Calculated properties

crystal; space group; system; method; remark; result
Ca2CoPtN; P4/mmm; neutral Co-on-Pt antisite, 30-atom cell, from the pure elements; r2SCAN+rVV10; doubtful: it includes the strain energy of another functional's geometry; ΔEf 1.71 eV
hexagonal B7CSc4; P6/mmm, #191; well-separated dopants; PET-MAD-S 1.6 (machine-learned potential); -; defect–defect interaction energy (negative if attractive) 0.160 eV